Computed values

At the r²SCAN level, Cl at the Σ11 (113)[1-10] symmetric tilt grain boundary in fcc Rh (substituting for Rh 1.6 Å from the boundary plane, one solute atom per 0.84 nm²) (remark: this method missed its lab check) shows a solute binding energy relative to a substitutional site in bulk Rh, negative if bound of -0.35 eV.